DFT results

MnWO4 [P2/c], (001) surface, 5.0 Å film; PBE; electron affinity: 3.87 eV
SiO2, (001) film, about 7 Å thick, with S for the outermost O; HSE06@PBE; electron affinity: 3.76 eV
trigonal ordered Ga₀.₅Al₀.₅N(11-20) slab [P3m1], slab thickness = 9.4 Å; SCAN; electron affinity: 3.36 eV
Mo2Te3S [Cm], sheet, 1 layer; r2SCAN (remark: doubtful); electron affinity: 3.63 eV